First-principles data

Calculations on the recoil ejection of SiHF2 from the surface of (110)-oriented Si slab with one Si-H bond per top atom, to which 1.6 HF per nm² is then added (T = 0 K, supercell area 1.25 nm², one trajectory following a 4.869 eV outward normal recoil of the whole SiHF2 species, with its Si atom 0.91 Å deeper than the topmost atom and 1 Si–Si bond to the surface) with r2SCAN molecular dynamics yield a greatest atomic displacement in the substrate at the instant the recoiling SiHF2 escapes of 1.34 Å.